Calculated properties

When aluminium monotelluride in R3m is calculated with r²SCAN+rVV10, the electron density of states mass is 1.2 m_e, the effective density of conduction states at 300 K is 3.2e+19 per cm³, the distance to the next conduction band is 0.61 eV, the hole mass is 0.41 m_e, the hole density of states mass is 0.72 m_e and the effective density of valence states at 300 K is 1.5e+19 per cm³. When Pd$_4$In$_3$Ga in R3 is calculated with DFT (r2SCAN), the elastic constant (C15) is 5.8 GPa. When Mn$_{21}$Si$_2$C$_6$ in R3 is calculated with DFT (r2SCAN), the resistivity times mean free path along worst axis is 48.0 ×10⁻¹⁶ Ω m² and the spin polarisation of current is 11 %. We ran DFT (r2SCAN) on YCoRu2C in P4/mmm and found that its interband ε2 (0.5 eV) is 34, its interband ε2 (0.75 eV) is 26, its interband ε2 (1 eV) is 26, its interband ε2 (1.25 eV) is 19, its interband ε2 (1.5 eV) is 21 and its interband ε2 (2 eV) is 21. When AuGe$_2$Te$_2$ in C2/c is calculated with r²SCAN+rVV10, the resistivity times mean free path along worst axis is 38.1 ×10⁻¹⁶ Ω m². When Y$_7$Ir$_2$Te$_2$ in Imm2 is calculated with DFT (r2SCAN), the states at the Fermi level is 0.60 per eV per atom. We ran hybrid DFT (HSE06) on MnGaSe3 in C2/m and found that its calculated band gap is 0.5 eV. When C$_2$H$_{18}$CoN$_2$O$_{12}$S$_2$ in P-1 is calculated with r²SCAN+U+rVV10, the mean Bader basin volume (N) is 12.6 Å³, the mean Bader basin volume (H) is 2.8 Å³, the mean Bader basin volume (Co) is 9.3 Å³, the mean Bader basin volume (C) is 7.8 Å³, the mean Bader basin volume (S) is 3.5 Å³ and the mean Bader basin volume (O) is 16.2 Å³. When Ra(BF$_4$)Cl in Pmn2$_1$ is calculated with DFT (r2SCAN), the electron mass (along c) is 0.44 m_e, the electron mass (along a) is 0.46 m_e and the electron mass (along b) is 0.50 m_e. When Ba$_3$YIrO$_6$ in R-3c is calculated with DFT (r2SCAN), the electrons per atom (filled shells, O 2p) is 5.1 and the band centre from the valence band top (filled shells, O 2p) is -3.24 eV. When Li3RuO4 in P2/c is calculated with DFT (r2SCAN), the electron density of states mass is 16 m_e, the effective density of conduction states at 300 K is 1.6e+21 per cm³, the distance to the next conduction band of its spin is 0.00 eV, the hole mass is 8.9 m_e, the hole density of states mass is 16 m_e and the effective density of valence states at 300 K is 1.6e+21 per cm³. When Y$_4$FeSb in C2/c is calculated with DFT (r2SCAN), the volume is 28 Å³ per atom. When Rb$_2$MnTiS$_4$ in Fddd is calculated with r²SCAN+rVV10, the field gradient Vzz (S) is 2.12 ×10²¹ V/m², the field gradient's asymmetry (S) is 0.01, the quadrupole coupling size (S) is 3.56 MHz and the highest NQR line (S) is 1.78 MHz. We ran DFT (r2SCAN) on Ba$_2$Mg$_3$Zn$_6$ in Cmmm and found that its plasma frequency is 4.21 eV, its rms Fermi velocity is 5.52 ×10⁵ m/s, its resistivity times mean free path is 16.9 ×10⁻¹⁶ Ω m², its lowest plasma frequency is 3.70 eV, its highest plasma frequency is 4.76 eV and its resistivity times mean free path along best axis is 12.1 ×10⁻¹⁶ Ω m². When Ti3MnCu2Al3 in P-62m is calculated with DFT (r2SCAN), the mean Bader basin volume (Ti) is 11.1 Å³, the mean Bader basin volume (Mn) is 18.7 Å³, the mean Bader basin volume (Cu) is 19.3 Å³ and the mean Bader basin volume (Al) is 13.4 Å³. When Mg2Au3Bi in P4/mmm is calculated with DFT (r2SCAN), the mean Bader basin volume (Mg) is 5.7 Å³, the mean Bader basin volume (Au) is 27.3 Å³ and the mean Bader basin volume (Bi) is 25.1 Å³. We ran DFT (r2SCAN) on UCoSn in P-62m and found that its electrons per atom (filled shells, Sn 5s) is 1.2, its band centre from the Fermi level (filled shells, Sn 5s) is -7.86 eV, its electrons per atom (filled shells, Sn 5p) is 2.6 and its band centre from the Fermi level (filled shells, Sn 5p) is -3.03 eV. When Sr$_2$MgAu$_4$Ga$_3$ in P-4m2 is calculated with DFT (r2SCAN), the nearest neighbours (Au–Ga) is 2.57 Å, the nearest neighbours (Mg–Au) is 2.69 Å and the nearest neighbours (Sr–Ga) is 3.43 Å. We ran DFT (r2SCAN) on Y$_6$Co$_2$Sn in Immm and found that its plasma frequency is 1.27 eV, its rms Fermi velocity is 1.77 ×10⁵ m/s, its resistivity times mean free path is 59.1 ×10⁻¹⁶ Ω m², its lowest plasma frequency is 1.10 eV, its highest plasma frequency is 1.49 eV and its resistivity times mean free path along best axis is 45.1 ×10⁻¹⁶ Ω m². We ran r²SCAN+rVV10 on CaAgSb in P6$_3$/mmc and found that its field gradient Vzz (Sb) is -12.4 ×10²¹ V/m², its field gradient's asymmetry (Sb) is 0.00, its quadrupole coupling size (Sb) is 163 MHz and its highest NQR line (Sb) is 49.0 MHz. We ran r²SCAN+rVV10 on C$_7$H$_8$OS$_2$ in Pca2$_1$ and found that its hole mass (along c) is 1.5 m_e, its hole mass (along b) is 3.0 m_e and its hole mass (along a) is 24 m_e. We ran r²SCAN+rVV10 on KAgTiTe3 in P21/m and found that its field gradient Vzz (K) is -0.53 ×10²¹ V/m², its field gradient's asymmetry (K) is 0.44, its quadrupole coupling size (K) is 0.778 MHz, its highest NQR line (K) is 0.402 MHz, its field gradient Vzz (Ag) is -0.76 ×10²¹ V/m² and its field gradient's asymmetry (Ag) is 0.66. We ran DFT (r2SCAN) on Pd$_2$Au$_5$Al in Pbam and found that its reflectance (450 nm) is 51 %, its reflectance (550 nm) is 56 %, its reflectance (633 nm) is 63 % and its reflectance (650 nm) is 65 %. When MgRhSn$_3$ in C2/m is calculated with DFT (r2SCAN), the nearest neighbours (Rh–Sn) is 2.64 Å and the nearest neighbours (Mg–Rh) is 2.65 Å.